With r2SCAN, we obtain for the (100) facet of lanthanum indium oxide (LaInO) (P4/nmm) (4.0 Å film) an average nearest-neighbour interatomic distance of 2.465 Å, a slab thickness between the outermost nuclei of 1.964 Å and a separation of the closest pair of atoms of 2.269 Å. With r2SCAN, we obtain for the (10-10) facet of Y-Ag-Sn compound YAgSn (P6_3mc) (16.2 Å film) an average nearest-neighbour interatomic distance of 2.888 Å, a slab thickness between the outermost nuclei of 15.03 Å and a separation of the closest pair of atoms of 2.787 Å. With PBEsol, we obtain for the (11-20) surface of RbDyO2 (R-3m) (3.5 Å film) an average nearest-neighbour interatomic distance of 2.259 Å, a slab thickness between the outermost nuclei of 2.223 Å and a separation of the closest pair of atoms of 2.082 Å. Calculations on the (11-20) facet of potassium zinc phosphide (KZn4P3) (R-3m) (4.0 Å film) with HSE06 yield an average nearest-neighbour interatomic distance of 2.440 Å, a slab thickness between the outermost nuclei of 2.975 Å and a separation of the closest pair of atoms of 2.269 Å.